DFT results

[HSE06 ΔSCF] amorphous Al₂O₃ on an amorphous InGaZnO₄ substrate, added F atom (bonded to 1 Ga at 1.93 Å and 1 Zn at 2.11 Å with an angle of 117°; 2.6 Å into the amorphous InGaZnO4 from the interface) at Sn on Ga's site with added F (charge 0; 2.8 Å into the amorphous InGaZnO4 from the interface) in a stack (remark: atoms' shifts narrowly missed their lab check; one small model of the interface; includes a wider rearrangement of the stack): F 1s core-electron binding energy (CEBE) relative to E_v of amorphous InGaZnO₄, after one-point calibration to experiment = 681.41 eV